DFT results

Rb2Cu2ZrS4 [C2/m], (010) surface, 7.6 Å film
functional: HSE06
calculated VBM–CBM gap: 2.5 eV

(0001) Co2AgSn4 surface [#166], 9.0 Å slab
functional: HSE06
calculated VBM–CBM gap: 0.0 eV

orthorhombic Sb2Se3 [Pnma], sheet, 2 layers
functional: rev-vdW-DF2
calculated VBM–CBM gap: 0.7 eV
observed: bulk Sb2Se3 (Pnma): band gap = 1.2 eV (300 K)

La2PoTe [P4/mmm]
functional: r2SCAN+SOC
calculated VBM–CBM gap: 0.0 eV